| formula | space group | method | compression modulus [GPa] | experimental value |
|---|---|---|---|---|
| La$_{2}$Th$_{3}$ intermetallic | R$\bar{3}$m, No. 166 | r2SCAN+rVV10 | 39 | - |
| Ni2GeO4 | Fd-3m | r2SCAN+U+rVV10 | 213 | bulk modulus = 203 GPa |
| alpha-Hf$_{2}$O(PO$_{4}$)$_{2}$ | C2/m, No. 12 | r2SCAN+rVV10 | 90 | - |
| Y$_{6}$CdSi$_{2}$ (yttrium cadmium silicide) | Immm, No. 71 | r²SCAN | 61 | - |